Calculated properties

When monoclinic Sc2InBN4 (P2/m, monoclinic) is calculated with DFT-PBEsol, the mean distance between the boron site and the 6 closest atoms is 2.565 Å.

We ran DFT-PBEsol on monoclinic Sc3BN4 (C2/m, monoclinic) and found that its mean distance between the boron site and the 6 closest atoms is 2.077 Å.

We ran DFT-PBE on monoclinic GaBSb2 (Cm, monoclinic) and found that its mean distance between the boron site and the 6 closest atoms is 2.591 Å.